| Crystal | Symmetry | Case | Functional | Result | experiment |
|---|---|---|---|---|---|
| K2PdBi2 | Cmcm, orthorhombic | - | DFT (r2SCAN) | density 5.82 g/cm^3; energy relative to competing phases -17 meV per atom; cohesive energy (E_coh) 2.55 eV/atom | - |
| ThP | Fm-3m | - | DFT (r2SCAN) | density 8.64 g/cm^3; energy relative to competing phases -310 meV per atom; cohesive energy (E_coh) 6.40 eV/atom; DOS at the Fermi level 0.60 per eV per atom | density = 8.81 g/cm³ (NaCl type, 298 K, P-deficient), cohesive energy = 1270 kJ/mol (heats of formation) |
| BaXeF8 | I-4, tetragonal | - | DFT (r2SCAN) | density 3.93 g/cm^3; energy relative to competing phases 18 meV per atom; cohesive energy (E_coh) 2.62 eV/atom | - |
| Ni2FeO4 | Fd-3m | - | DFT (r2SCAN) | density 5.73 g/cm^3; cohesive energy (E_coh) 4.98 eV/atom; DOS at the Fermi level 0.37 per eV per atom | - |
| La2Ru3Rh | R-3m, rhombohedral | - | DFT (PBEsol) | density 10.34 g/cm^3; DOS at the Fermi level 1.02 per eV per atom | - |
| SrCaZn2Si2 | P-3m1 | no spin | DFT (r2SCAN) | density 3.89 g/cm^3; cohesive energy (E_coh) 3.22 eV/atom; DOS at the Fermi level 0.162 per eV per atom | - |
| TeI2 | Pnma, orthorhombic | - | r2SCAN+rVV10 | density 5.02 g/cm^3; cohesive energy (E_coh) 1.72 eV/atom; DOS at the Fermi level 0.462 per eV per atom | - |
| LiLaSi2O6 | C2/c, monoclinic | - | DFT (r2SCAN) | density 4.18 g/cm^3; energy relative to competing phases 64 meV per atom; cohesive energy (E_coh) 6.32 eV/atom | - |
| RbClO4 | F-43m, cubic | - | DFT (PBE) | density 2.55 g/cm^3; energy relative to competing phases 44 meV per atom; cohesive energy (E_coh) 3.07 eV/atom | RbClO4 (Pnma): density = 3.01 g/cm³ |
| Cs2Se5 | P212121, orthorhombic | spin-unpolarized | r2SCAN+rVV10 | density 4.24 g/cm^3; cohesive energy (E_coh) 2.87 eV/atom | - |
| scacchite (MnCl2) | R-3m, rhombohedral | - | r2SCAN+U+rVV10 | density 3.05 g/cm^3; energy relative to competing phases -207 meV per atom | density = 2.98 g/cm³ (given as specific gravity) |
| K2NaVOF5 | I4mm, tetragonal | - | DFT (r2SCAN) | density 3.11 g/cm^3; energy relative to competing phases -35 meV per atom; cohesive energy (E_coh) 4.58 eV/atom | - |
| NiRhTe4 | C2/m, monoclinic | - | r2SCAN+rVV10 | density 7.92 g/cm^3; energy relative to competing phases 9 meV per atom; cohesive energy (E_coh) 3.81 eV/atom; DOS at the Fermi level 0.37 per eV per atom | - |
| LiCa2Pt2 | Immm | - | DFT (r2SCAN) | density 7.64 g/cm^3; cohesive energy (E_coh) 4.31 eV/atom; DOS at the Fermi level 0.31 per eV per atom | - |
| LaAg2 | P6/mmm, hexagonal | - | DFT (r2SCAN) | density 7.93 g/cm^3; energy relative to competing phases 7 meV per atom; cohesive energy (E_coh) 3.52 eV/atom; DOS at the Fermi level 0.77 per eV per atom | - |
| Rh2TlBi | P-6m2, hexagonal | - | DFT (r2SCAN) | density 12.49 g/cm^3; cohesive energy (E_coh) 3.88 eV/atom; DOS at the Fermi level 0.42 per eV per atom | - |
| Mg2ScRuO6 | R3, rhombohedral | - | DFT (r2SCAN) | density 4.50 g/cm^3; energy relative to competing phases 18 meV per atom; cohesive energy (E_coh) 5.61 eV/atom | - |
| KMgAlWO6 | P312, trigonal | - | r2SCAN+rVV10 | density 4.35 g/cm^3; cohesive energy (E_coh) 5.83 eV/atom | - |
| Nd2Rh3Ge5 | Ibam, orthorhombic | - | DFT (PBE) | density 8.53 g/cm^3; energy relative to competing phases -21 meV per atom; DOS at the Fermi level 0.55 per eV per atom | - |
| Ta2O5 | Pmmn | - | DFT (r2SCAN) | density 7.59 g/cm^3; energy relative to competing phases 14 meV per atom; cohesive energy (E_coh) 7.38 eV/atom | Ta2O5 (orthorhombic): density = 8.02 g/cm³ (theoretical density); Ta2O5 (phase not stated): cohesive energy = 7.16 eV per atom (atomization enthalpy at 298 K, from measured heats, thermochemical cycle) |
| KLaTe4 | P4/nbm, tetragonal | - | r2SCAN+rVV10 | density 5.35 g/cm^3; cohesive energy (E_coh) 3.70 eV/atom | - |
| BiTeBr | P3m1, trigonal | - | DFT (r2SCAN) | density 6.24 g/cm^3; cohesive energy (E_coh) 2.52 eV/atom | density = 6.65 g/cm³ |
| La7Se8 | Fm-3m, cubic | - | DFT (r2SCAN) | density 5.88 g/cm^3; energy relative to competing phases 14 meV per atom; cohesive energy (E_coh) 5.46 eV/atom; DOS at the Fermi level 0.47 per eV per atom | - |
| grumiplucite (Bi2HgS4) | - | - | DFT (r2SCAN) | density 6.75 g/cm^3; energy relative to competing phases -15 meV per atom; cohesive energy (E_coh) 2.80 eV/atom | density = 7.02 g/cm³ (grumiplucite, calculated from X-ray cell) |
| K3FeO4 | Pnma, orthorhombic | - | r2SCAN+U | density 2.84 g/cm^3; energy relative to competing phases 11 meV per atom | - |
| RbAu4InS4 | F222, orthorhombic | - | r2SCAN+rVV10 | density 7.38 g/cm^3; cohesive energy (E_coh) 3.45 eV/atom; DOS at the Fermi level 0.061 per eV per atom | - |
| spinel Ni3O4 | - | - | r2SCAN+U | density 5.84 g/cm^3; DOS at the Fermi level 0.39 per eV per atom | - |
| TeSeO4 | P21, monoclinic | - | r2SCAN+rVV10 | density 5.17 g/cm^3; energy relative to competing phases 18 meV per atom; cohesive energy (E_coh) 3.70 eV/atom | TeSeO4 (Cc): density = 4.927 g/cm³ (X-ray diffraction) |
| Na3Bi | Fm-3m | - | DFT (r2SCAN) | density 4.20 g/cm^3; energy relative to competing phases 18 meV per atom; cohesive energy (E_coh) 1.87 eV/atom | Na3Bi (hexagonal, P63/mmc): density = 3.7 g/cm³ (calculated density) |
| Na3GdH6 | P21/c, monoclinic | - | r2SCAN+rVV10 | density 2.61 g/cm^3; energy relative to competing phases 192 meV per atom; cohesive energy (E_coh) 2.44 eV/atom | - |
| trirutile Li2TiF6 | - | - | DFT (r2SCAN) | density 3.08 g/cm^3; cohesive energy (E_coh) 4.96 eV/atom | - |
| NaAgAl2S4 | Pc, monoclinic | - | DFT (PBE) | density 2.87 g/cm^3; energy relative to competing phases -14 meV per atom; cohesive energy (E_coh) 3.83 eV/atom | - |